Calculated properties

Crystal	System	Functional	Remark	Result
hydroxyl-covered m-HfO2(-111) with terminal OH at 2.3/nm², bridging OH at 2.3/nm² and H2O at 2.3/nm²	F atom (bonded to 2 Hf of the surface; accepting an H bond from O) of reacted hexafluorobutadiene (split into F (on Hf) and C4F5 (on O)), at a coverage of 0.76/nm²	r2SCAN ΔSCF on r2SCAN+rVV10 geometries	not checked against measurements; other products may be lower	core-level F 1s binding-energy shift relative to F bonded to C in gaseous C4F6, F-C 1.31 Å -5.10 eV; initial-state part of the F 1s shift (relative to F bonded to C in gaseous C4F6, F-C 1.31 Å) -3.05 eV; final-state (screening) part of the F 1s shift (relative to F bonded to C in gaseous C4F6, F-C 1.31 Å) -2.05 eV
clean (-111) face of ZrO2 in the monoclinic phase	F atom (bonded to C, and to Zr of the surface; F-C 1.49 Å, F-surface Zr 2.51 Å) of intact adsorbed hexafluorobutadiene, at a coverage of 0.75/nm²	r2SCAN ΔSCF on r2SCAN+rVV10 geometries	not checked against measurements; at best metastable, as a reacted form is lower	F 1s core-level binding energy shift ΔEB referenced to F in the 1.35 Å F–C bond of the free C4F6 molecule -3.06 eV; initial-state part of the F 1s shift (relative to F bonded to C in gaseous C4F6, 1.35 Å from its heavy neighbour) -0.92 eV; final-state (screening) part of the F 1s shift (relative to F bonded to C in gaseous C4F6, 1.35 Å from its heavy neighbour) -2.14 eV
β-Si3N4(0001) with 6.0 NH2 and 6.0 NH per nm²	F atom (bonded to C; 2.2 Å above the adsorbate-free surface's top heavy atom; one of 3 alike) of intact adsorbed hexafluoroacetylacetone (enol), coverage 0.67 per nm²	HSE06 ΔSCF on r2SCAN+rVV10 geometries	not checked against measurements; at best metastable, as a reacted form is lower	core-level F 1s binding-energy shift (relative to F bonded to C in gaseous Hhfac, F-C 1.35 Å) -3.21 eV
β-phase Ga2O3 (010) facet with a hydroxyl layer of 5.8 terminally bound and 5.8 bridge-bonded OH per nm²	F atom (bonded to Mo; F-Mo 1.83 Å; one of 2 alike) of intact adsorbed MoF6, at a coverage of 0.73/nm²	r2SCAN ΔSCF on r2SCAN+rVV10 geometries	not checked against measurements; at best metastable, as a reacted form is lower; a bond of the surface opens; less sure, as electrons probably drifted into a level that the hole pulls down	F 1s core-electron binding energy shift (ΔCEBE) relative to F bound to Mo in an isolated MoF6 molecule -2.49 eV; final-state component ΔE_final of the F 1s shift from F bonded to Mo in MoF6 gas -1.77 eV